First-principles data

C14H9ClN2O2 (No. 4)
functional: r²SCAN+rVV10 shifted to the HSE06 gap
photon energy at which the direct absorption coefficient reaches 1 μm⁻¹: 3.88 eV
theoretical E_onset − Eg: 0.06 eV
photon energy at which the direct absorption coefficient reaches 10 μm⁻¹: 3.89 eV
589 nm absorption coefficient due to k-conserving transitions: 0.00 per μm
ideal solar conversion efficiency of a 0.5 micron thick PV cell without phonon-assisted absorption: 0.1 %

NaCrTi2O6 (C2/c)
functional: r²SCAN+U shifted to the HSE06 gap
photon energy at which the direct absorption coefficient reaches 1 μm⁻¹: 4.29 eV
theoretical E_onset − Eg: 0.10 eV
photon energy at which the direct absorption coefficient reaches 10 μm⁻¹: 4.55 eV
589 nm absorption coefficient due to k-conserving transitions: 0.00 per μm
ideal solar conversion efficiency of a 0.5 micron thick PV cell without phonon-assisted absorption: 0.0 %

ZnCm2(SO4)2(TeO3)2 (No. 2)
functional: r²SCAN shifted to the HSE06 gap
photon energy at which the direct absorption coefficient reaches 1 μm⁻¹: 5.94 eV
theoretical E_onset − Eg: 0.11 eV
photon energy at which the direct absorption coefficient reaches 10 μm⁻¹: 6.05 eV
589 nm absorption coefficient due to k-conserving transitions: 0.00 per μm
ideal solar conversion efficiency of a 0.5 micron thick PV cell without phonon-assisted absorption: 0.0 %

C17H10BrNO4 (No. 4)
functional: r²SCAN+rVV10 shifted to the HSE06 gap
photon energy at which the direct absorption coefficient reaches 1 μm⁻¹: 3.57 eV
theoretical E_onset − Eg: 0.06 eV
photon energy at which the direct absorption coefficient reaches 10 μm⁻¹: 3.60 eV
589 nm absorption coefficient due to k-conserving transitions: 0.00 per μm
ideal solar conversion efficiency of a 0.5 micron thick PV cell without phonon-assisted absorption: 1.0 %

Ni(H2PO2)2·6H2O (No. 15)
functional: r²SCAN+rVV10 shifted to the HSE06 gap
photon energy at which the direct absorption coefficient reaches 1 μm⁻¹: 7.72 eV
theoretical E_onset − Eg: 1.44 eV
photon energy at which the direct absorption coefficient reaches 10 μm⁻¹: 8.69 eV
589 nm absorption coefficient due to k-conserving transitions: 0.00 per μm
ideal solar conversion efficiency of a 0.5 micron thick PV cell without phonon-assisted absorption: 0.0 %

TlLu(SeO4)2 (No. 164)
functional: r²SCAN shifted to the HSE06 gap
photon energy at which the direct absorption coefficient reaches 1 μm⁻¹: 6.29 eV
theoretical E_onset − Eg: 0.71 eV
photon energy at which the direct absorption coefficient reaches 10 μm⁻¹: 6.42 eV
589 nm absorption coefficient due to k-conserving transitions: 0.00 per μm
ideal solar conversion efficiency of a 0.5 micron thick PV cell without phonon-assisted absorption: 0.0 %

RuSiON5H12F7 (No. 7)
functional: r²SCAN+rVV10 shifted to the HSE06 gap
photon energy at which the direct absorption coefficient reaches 1 μm⁻¹: 5.57 eV
theoretical E_onset − Eg: 0.92 eV
photon energy at which the direct absorption coefficient reaches 10 μm⁻¹: 5.60 eV
589 nm absorption coefficient due to k-conserving transitions: 0.00 per μm
ideal solar conversion efficiency of a 0.5 micron thick PV cell without phonon-assisted absorption: 0.0 %

PbMnIn2I6 (R3)
functional: r²SCAN+U+rVV10 shifted to the HSE06 gap
photon energy at which the direct absorption coefficient reaches 1 μm⁻¹: 2.82 eV
theoretical E_onset − Eg: 0.13 eV
photon energy at which the direct absorption coefficient reaches 10 μm⁻¹: 3.28 eV
589 nm absorption coefficient due to k-conserving transitions: 0.00 per μm
ideal solar conversion efficiency of a 0.5 micron thick PV cell without phonon-assisted absorption: 6.4 %

Ca5PbS6 (No. 12)
functional: r²SCAN shifted to the HSE06 gap
photon energy at which the direct absorption coefficient reaches 1 μm⁻¹: 3.88 eV
theoretical E_onset − Eg: 0.54 eV
photon energy at which the direct absorption coefficient reaches 10 μm⁻¹: 4.47 eV
589 nm absorption coefficient due to k-conserving transitions: 0.00 per μm
ideal solar conversion efficiency of a 0.5 micron thick PV cell without phonon-assisted absorption: 0.2 %

CsK2Mn3(P2O7)2Cl (No. 13)
functional: r²SCAN+U shifted to the HSE06 gap
photon energy at which the direct absorption coefficient reaches 1 μm⁻¹: 6.18 eV
theoretical E_onset − Eg: 1.06 eV
photon energy at which the direct absorption coefficient reaches 10 μm⁻¹: 7.08 eV
589 nm absorption coefficient due to k-conserving transitions: 0.00 per μm
ideal solar conversion efficiency of a 0.5 micron thick PV cell without phonon-assisted absorption: 0.0 %

K5AuBr4 (C2/m)
functional: r²SCAN+rVV10 shifted to the HSE06 gap
photon energy at which the direct absorption coefficient reaches 1 μm⁻¹: 4.00 eV
theoretical E_onset − Eg: 0.00 eV
photon energy at which the direct absorption coefficient reaches 10 μm⁻¹: 4.00 eV
589 nm absorption coefficient due to k-conserving transitions: 0.00 per μm
ideal solar conversion efficiency of a 0.5 micron thick PV cell without phonon-assisted absorption: 0.0 %

SrCoWO6 (No. 5)
functional: r²SCAN+U shifted to the HSE06 gap
photon energy at which the direct absorption coefficient reaches 1 μm⁻¹: 3.17 eV
theoretical E_onset − Eg: 0.13 eV
photon energy at which the direct absorption coefficient reaches 10 μm⁻¹: 3.28 eV
589 nm absorption coefficient due to k-conserving transitions: 0.00 per μm
ideal solar conversion efficiency of a 0.5 micron thick PV cell without phonon-assisted absorption: 2.8 %

nordenskiöldine (CaSn(BO3)2)
functional: r²SCAN shifted to the HSE06 gap
photon energy at which the direct absorption coefficient reaches 1 μm⁻¹: 6.26 eV
theoretical E_onset − Eg: 0.38 eV
photon energy at which the direct absorption coefficient reaches 10 μm⁻¹: 6.96 eV
589 nm absorption coefficient due to k-conserving transitions: 0.00 per μm
ideal solar conversion efficiency of a 0.5 micron thick PV cell without phonon-assisted absorption: 0.0 %

C14H19NO4S (No. 4)
functional: r²SCAN+rVV10 shifted to the HSE06 gap
photon energy at which the direct absorption coefficient reaches 1 μm⁻¹: 4.93 eV
theoretical E_onset − Eg: 0.06 eV
photon energy at which the direct absorption coefficient reaches 10 μm⁻¹: 5.54 eV
589 nm absorption coefficient due to k-conserving transitions: 0.00 per μm
ideal solar conversion efficiency of a 0.5 micron thick PV cell without phonon-assisted absorption: 0.0 %

KGdNiO3 (No. 63)
functional: r²SCAN+U shifted to the HSE06 gap
photon energy at which the direct absorption coefficient reaches 1 μm⁻¹: 3.52 eV
theoretical E_onset − Eg: 0.07 eV
photon energy at which the direct absorption coefficient reaches 10 μm⁻¹: 4.96 eV
589 nm absorption coefficient due to k-conserving transitions: 0.00 per μm
ideal solar conversion efficiency of a 0.5 micron thick PV cell without phonon-assisted absorption: 1.1 %

HfCl4 (No. 13)
functional: r²SCAN+rVV10 shifted to the HSE06 gap
photon energy at which the direct absorption coefficient reaches 1 μm⁻¹: 5.35 eV
theoretical E_onset − Eg: 0.15 eV
photon energy at which the direct absorption coefficient reaches 10 μm⁻¹: 5.54 eV
589 nm absorption coefficient due to k-conserving transitions: 0.00 per μm
ideal solar conversion efficiency of a 0.5 micron thick PV cell without phonon-assisted absorption: 0.0 %

Cs4Pb3F10 (I4/mmm)
functional: r²SCAN shifted to the HSE06 gap
photon energy at which the direct absorption coefficient reaches 1 μm⁻¹: 4.08 eV
theoretical E_onset − Eg: 0.01 eV
photon energy at which the direct absorption coefficient reaches 10 μm⁻¹: 4.84 eV
589 nm absorption coefficient due to k-conserving transitions: 0.00 per μm
ideal solar conversion efficiency of a 0.5 micron thick PV cell without phonon-assisted absorption: 0.0 %

RaSr3Co4O12 (No. 1)
functional: r²SCAN+U shifted to the HSE06 gap
photon energy at which the direct absorption coefficient reaches 1 μm⁻¹: 2.87 eV
theoretical E_onset − Eg: 0.11 eV
photon energy at which the direct absorption coefficient reaches 10 μm⁻¹: 3.24 eV
589 nm absorption coefficient due to k-conserving transitions: 0.00 per μm
ideal solar conversion efficiency of a 0.5 micron thick PV cell without phonon-assisted absorption: 6.1 %

Sr4CrTaO8 (Cmmm)
functional: r²SCAN+U shifted to the HSE06 gap
photon energy at which the direct absorption coefficient reaches 1 μm⁻¹: 4.64 eV
theoretical E_onset − Eg: 0.30 eV
photon energy at which the direct absorption coefficient reaches 10 μm⁻¹: 4.95 eV
589 nm absorption coefficient due to k-conserving transitions: 0.00 per μm
ideal solar conversion efficiency of a 0.5 micron thick PV cell without phonon-assisted absorption: 0.0 %

Cs4NaNp3O12 (No. 71)
functional: r²SCAN shifted to the HSE06 gap
photon energy at which the direct absorption coefficient reaches 1 μm⁻¹: 4.16 eV
theoretical E_onset − Eg: 1.38 eV
photon energy at which the direct absorption coefficient reaches 10 μm⁻¹: 4.52 eV
589 nm absorption coefficient due to k-conserving transitions: 0.00 per μm
ideal solar conversion efficiency of a 0.5 micron thick PV cell without phonon-assisted absorption: 0.3 %

C5H11N13O7 (No. 2)
functional: r²SCAN+rVV10 shifted to the HSE06 gap
photon energy at which the direct absorption coefficient reaches 1 μm⁻¹: 3.54 eV
theoretical E_onset − Eg: 0.01 eV
photon energy at which the direct absorption coefficient reaches 10 μm⁻¹: 3.59 eV
589 nm absorption coefficient due to k-conserving transitions: 0.00 per μm
ideal solar conversion efficiency of a 0.5 micron thick PV cell without phonon-assisted absorption: 1.0 %

BaCaMnS3 (No. 63)
functional: r²SCAN+rVV10 shifted to the HSE06 gap
photon energy at which the direct absorption coefficient reaches 1 μm⁻¹: 3.39 eV
theoretical E_onset − Eg: 0.59 eV
photon energy at which the direct absorption coefficient reaches 10 μm⁻¹: 3.66 eV
589 nm absorption coefficient due to k-conserving transitions: 0.00 per μm
ideal solar conversion efficiency of a 0.5 micron thick PV cell without phonon-assisted absorption: 1.8 %

RbMgScO3 (Cmcm)
functional: r²SCAN shifted to the HSE06 gap
photon energy at which the direct absorption coefficient reaches 1 μm⁻¹: 6.04 eV
theoretical E_onset − Eg: 0.28 eV
photon energy at which the direct absorption coefficient reaches 10 μm⁻¹: 6.48 eV
589 nm absorption coefficient due to k-conserving transitions: 0.00 per μm
ideal solar conversion efficiency of a 0.5 micron thick PV cell without phonon-assisted absorption: 0.0 %

BaPb(CO3)2 (C2/c)
functional: r²SCAN shifted to the HSE06 gap + spin-orbit coupling
photon energy at which the direct absorption coefficient reaches 1 μm⁻¹: 5.36 eV
theoretical E_onset − Eg: 0.03 eV
photon energy at which the direct absorption coefficient reaches 10 μm⁻¹: 5.54 eV
589 nm absorption coefficient due to k-conserving transitions: 0.00 per μm
ideal solar conversion efficiency of a 0.5 micron thick PV cell without phonon-assisted absorption: 0.0 %